At the HSE level, a Si dangling bond (backed by two Si and one O) with added H near the interface of HfO2/nitrided SiO2 on Si(001) (interface 1 (SiO2 on the upper Si(001) face), 0.4 Å into the Si) (remark: one site in one model) shows a net spin polarization N↑ − N↓ in charge state 0 of 0.00 Bohr magnetons. According to HSE, Ir on W's site in free-standing monolayer 2H-WSe2 (remark: such sites, shapes and spins missed their lab check) has a net spin polarization N_↑ − N_↓ in the -2 charge state of 1 Bohr magnetons, a shortest Ir–Se interatomic distance at charge -2 of 2.42 angstrom and a net Bader charge of Ir in the -2 charge state of -0.01 e. At the HSE level, interstitial hydrogen close to the interface between pseudomorphic Al0.25Ga0.75N and GaN(0001) (in the GaN layer, 5.3 Å from its Ga-polar (0001) boundary with Al0.25Ga0.75N (interface 1), +1 state bonded to 1 N, -1 state to 3 Ga) (remark: one site in one model) shows a net spin polarization N↑ − N↓ in charge state -1 of 0.00 Bohr magnetons, a distance from the H atom to its nearest bonded neighbor, Ga, in the -1 charge state of 1.83 angstrom and a net atomic charge on the H atom from IAO population analysis, charge state -1 of -0.25 e. At the HSE level, an O vacancy near the interface of amorphous Al2O3 on bixbyite In2O3(001) (5.2 Å into the amorphous Al2O3 from interface 1, at a site bonded to 3 Al) (remark: one site in one model) shows a net spin polarization N↑ − N↓ in charge state 0 of 0.00 Bohr magnetons and a shortest distance between Al atoms on opposite sides of the vacancy, charge state 0 of 2.73 angstrom. According to rev-vdW-DF2 on r²SCAN+rVV10 geometries, one O2 molecule on free-standing graphene with a six-atom hole (one ring) whose 6 rim atoms are replaced by O (in its well within the opening) has a total magnetic moment of 2 Bohr magnetons. According to HSE, interstitial hydrogen near the interface between amorphous SiO2 and the underlying amorphous InGaZnO4 (0.6 Å from interface 2 in a-SiO2, bonded to 1 O for q = +1 and to 1 In + 1 Zn for q = -1) (remark: one site in one model; its depth differs with its charge) has a net spin polarization N↑ − N↓ in charge state -1 of 0.00 Bohr magnetons, a distance from the H atom to its nearest bonded neighbor, Zn, in the -1 charge state of 1.582 angstrom and a net atomic charge on the H atom from IAO population analysis, charge state -1 of -0.41 e. According to HSE, a Si vacancy near the interface of SiO2 on 4H-SiC(11-20) (on the 4H-SiC side, 5.3 Å from interface 2, site with 4 C nearest neighbors) (remark: one site in one model; the defect moves or rebonds away from this site) has a net spin polarization N↑ − N↓ in charge state +1 of 1 Bohr magnetons, a shortest distance between C atoms on opposite sides of the vacancy, charge state +1 of 1.57 angstrom and a highest Hirshfeld atomic spin density, on C, q = +1 of 0.49 Bohr magnetons. According to HSE06-D3(BJ) on r²SCAN+rVV10 geometries, one H2 molecule on free-standing monolayer h-BN with a single N vacancy (the relaxed defect's two sides differ, and one is called the upper, dissociated and chemisorbed) (remark: one such state, which may not be the lowest) has a total magnetic moment of 1 Bohr magnetons and a theoretical gap between the highest occupied and lowest unoccupied states at Γ for a sheet supercell of 71 atoms of 2.62 eV. At the HSE level, a Ga dangling bond with two As and one O back-bond near the Al2O3/cation-terminated In0.5Ga0.5As(001) interface (0.3 Å deep in In0.5Ga0.5As, measured from interface 2, its cation-terminated (001) bottom face adjoining Al2O3) (remark: one site in one model) shows a net spin polarization N↑ − N↓ in charge state 0 of 1 Bohr magnetons, a distance from the Ga atom to its nearest bonded neighbor, O, in the 0 charge state of 1.87 angstrom, a net atomic charge on the Ga atom from IAO population analysis, charge state 0 of 0.43 e and a highest Hirshfeld atomic spin density, on Ga, q = 0 of 0.36 Bohr magnetons. According to HSE06+D3(BJ), Cl on S's site with added H near the interface of amorphous HfO2 on monolayer MoS2 (distance to interface 1 = 1.3 Å, in 1L-MoS2) (remark: one site in one model) has a net spin polarization N↑ − N↓ in charge state +1 of 1 Bohr magnetons and a highest Hirshfeld atomic spin density, on Mo, q = +1 of 0.70 Bohr magnetons. At the HSE level, interstitial hydrogen near the interface between SiO2 and Si(111) (host a-SiO2, depth from interface 2: 2.0 Å, bonded neighbors: 1 O at q = +1, 1 H at q = -1) (remark: one site in one model) shows a net spin polarization N↑ − N↓ in charge state +1 of 0.00 Bohr magnetons, a distance from the H atom to its nearest bonded neighbor, O, in the +1 charge state of 0.988 angstrom and a net atomic charge on the H atom from IAO population analysis, charge state +1 of 0.42 e. According to HSE, substitutional CN on the S site in a freestanding 2H-WS2 monolayer (remark: such sites, shapes and spins missed their lab check) has a net spin polarization N_↑ − N_↓ in the +1 charge state of 0.0 Bohr magnetons, a net spin polarization N_↑ − N_↓ in the 0 charge state of 1 Bohr magnetons and a net spin polarization N_↑ − N_↓ in the -1 charge state of 2 Bohr magnetons. According to HSE, an O vacancy with added NH near the interface of amorphous Al2O3 on amorphous InGaZn4O7 (0.1 Å deep in a-Al2O3, measured from interface 1) (remark: one site in one model; the passivant doesn't stay bonded at the defect) has a net spin polarization N↑ − N↓ in charge state +1 of 1 Bohr magnetons and a highest Hirshfeld atomic spin density, on N, q = +1 of 0.69 Bohr magnetons. At the HSE level, V_N near the interfaces of Si3N4 on polar-terminated Al0.25Ga0.75N (0.8 Å inside Al0.25Ga0.75N from its N-polar (000-1) interface with Si3N4 (interface 2), bonded to 3 Ga and 1 Si) (remark: one site in one model) shows a net spin polarization N↑ − N↓ in charge state 0 of 1 Bohr magnetons, a minimum Si-Ga distance across the vacancy (q = 0) of 2.62 angstrom and a highest Hirshfeld atomic spin density, on Ga, q = 0 of 0.20 Bohr magnetons. According to HSE, an N vacancy near the interface of Si3N4 on the polar faces of GaN (1.2 Å into the amorphous Si3N4 from interface 1, the Ga face, (0001), of GaN against Si3N4, at a site bonded to 1 Ga + 2 Si) (remark: one site in one model) has a net spin polarization N↑ − N↓ in charge state +2 of 1 Bohr magnetons, a minimum Si-Ga distance across the vacancy (q = +2) of 2.97 angstrom and a highest Hirshfeld atomic spin density, on Si, q = +2 of 0.34 Bohr magnetons. At the HSE level, near-interfacial oxygen vacancy in the Al2O3/Si(001) system (Al2O3 on the top face of Si(001), site bonded to 2 Al plus 1 Si in the amorphous Al2O3, 1.4 Å from interface 1) (remark: one site in one model) shows a net spin polarization N↑ − N↓ in charge state +2 of 0.00 Bohr magnetons and a shortest distance between Al atoms on opposite sides of the vacancy, charge state +2 of 3.05 angstrom. At the HSE level, a Ga vacancy with added H near the interface of amorphous HfO2 on amorphous InGa3Zn2O8 (3.0 Å deep in a-InGa3Zn2O8, measured from interface 1) (remark: one site in one model; the passivant doesn't stay bonded at the defect; the defect moves or rebonds away from this site) shows a net spin polarization N↑ − N↓ in charge state +4 of 0.00 Bohr magnetons, a distance from the H atom to its nearest bonded neighbor, O, in the +4 charge state of 0.965 angstrom and a net atomic charge on the H atom from IAO population analysis, charge state +4 of 0.40 e. According to HSE, oxygen vacancy near the a-Al2O3/a-SiO2 interface (3-coordinated site (all Al) in amorphous Al2O3, 2.6 Å away from interface 1) (remark: one site in one model) has a net spin polarization N↑ − N↓ in charge state 0 of 0.00 Bohr magnetons and a shortest distance between Al atoms on opposite sides of the vacancy, charge state 0 of 2.73 angstrom. According to HSE, an O vacancy in the interfacial region of orthorhombic Hf0.5Zr0.5O2(100) on amorphous SiO2 (5.7 Å into the orthorhombic Hf0.5Zr0.5O2 layer from interface 2, coordinated by 2 Hf plus 1 Zr) (remark: one site in one model) has a net spin polarization N↑ − N↓ in charge state 0 of 0.00 Bohr magnetons and a minimum Hf-Zr distance across the vacancy (q = 0) of 3.43 angstrom. At the HSE level, a Ga vacancy near the interface of Al2O3 on GaN(0001) (1.6 Å inside GaN from its N-polar (000-1) interface with Al2O3 (interface 2), bonded to 4 N) (remark: one site in one model) shows a net spin polarization N↑ − N↓ in charge state -2 of 1 Bohr magnetons, a shortest distance between N atoms on opposite sides of the vacancy, charge state -2 of 3.42 angstrom and a highest Hirshfeld atomic spin density, on N, q = -2 of 0.78 Bohr magnetons. At the HSE level, oxygen vacancy with incorporated sulfur near the interface between amorphous Al2O3 and the amorphous InGaZnO4 beneath it (6.4 Å deep in a-InGaZnO4, measured from interface 1) (remark: one site in one model) shows a net spin polarization N↑ − N↓ in charge state 0 of 0.00 Bohr magnetons, a distance from the S atom to its nearest bonded neighbor, Zn, in the 0 charge state of 2.346 angstrom and a net atomic charge on the S atom from IAO population analysis, charge state 0 of -0.48 e. According to r²SCAN+rVV10, a single O atom on a pristine freestanding 1H-MoS2 monolayer (at the top of the permeation barrier) (remark: bonds of the sheet break open) has a total magnetic moment of 0.00 Bohr magnetons. At the HSE level, S at the P site of monolayer black phosphorus (free-standing) (remark: such sites, shapes and spins missed their lab check) shows a net spin polarization N_↑ − N_↓ in the -1 charge state of 0.0 Bohr magnetons, a shortest S–P interatomic distance at charge -1 of 2.14 angstrom and a net Bader charge of S in the -1 charge state of -0.64 e. According to HSE, an N vacancy near the interface, SiO2 on Si3N4 (3-coordinated site (all Si) in amorphous Si3N4, 6.2 Å away from interface 2) (remark: one site in one model) has a net spin polarization N↑ − N↓ in charge state -4 of 1 Bohr magnetons, a shortest distance between Si atoms on opposite sides of the vacancy, charge state -4 of 2.44 angstrom and a highest Hirshfeld atomic spin density, on Si, q = -4 of 0.43 Bohr magnetons.